Calculated properties

compound & system & functional & remark & height relative to the topmost heavy atom of the surface before adsorption [Å] \\
\hline
bare monoclinic HfO2(-111) & F atom (in F5W; bonded to W; F-W 1.86 Å; one of 2 alike) of reacted WF6 (split into F5W (on Hf and O) and F (on Hf)), coverage 0.76 per nm² & r2SCAN+rVV10 & other products may be lower & 2.8 \\
bare monoclinic ZrO2(-111) & Cl atom (in Cl3Hf; bonded to Hf, and to Zr of the surface; Cl-Hf 2.49 Å, Cl-surface Zr 2.81 Å) of the adsorbed product of the step HfCl4 → HfCl3* + Cl*, coverage 0.75 per nm² & r2SCAN+rVV10 & the product may have lower forms & 1.4 \\